r2SCAN+rVV10//rev-vdW-DF2 predicts that the reaction Rh(acac)3* + O* → Rh(CH3C(O)CHC(CH2)O)(acac)2* + OH* on Rh(211) precovered with 5.6 O per nm² (1.78 nm² cell, acac: acetylacetonate) (remark: the same calculation in rev-vdW-DF2 missed its lab check on clean surfaces' barriers; the slab's lower magnetic state isn't used; the clean surface's cell may differ in width) has an energy of the transition state less that on the clean surface, both relative to the gas of 2.36 eV. optB88-vdW//rev-vdW-DF2 gives H₂O* dissociation to OH* and H* on the Ru(0001) surface at a Cp precoverage of 1.9 nm⁻² (cell cross-section 1.59 nm^2) (remark: the same calculation in rev-vdW-DF2 missed its lab check on clean surfaces' barriers; the clean surface's cell may differ in width) an energy of the transition state less that on the clean surface, both relative to the gas of -0.08 eV. optB88-vdW//rev-vdW-DF2 predicts that boron-assisted abstraction IrF₆* + B* → IrF₅* + BF* on Ir(111) precovered with 21.3 B per nm² (cell cross-section 1.03 nm^2) (remark: the same calculation in rev-vdW-DF2 missed its lab check on clean surfaces' barriers; the surface itself rearranges; the search may have missed a lower arrangement of the layer; the clean surface's value is doubtful; the barrier may be too low, as DFT didn't follow the whole path; only an estimate, as no saddle converged; it binds differently on the clean surface) has an energy of the transition state less that on the clean surface, both relative to the gas of -1.37 eV.